DFT results

formula	theory	work of separation [J/m²]	shortest distance across [Å]	interface dipole [eV]
hexagonal MoSe2(0001) covered by chalcopyrite AgGaTe2(103)	r2SCAN+rVV10	0.23	2.87	0.24
cubic Rb2Se(111) covered by cubic K2SiF6(111)	r2SCAN+rVV10	0.49	2.92	-0.13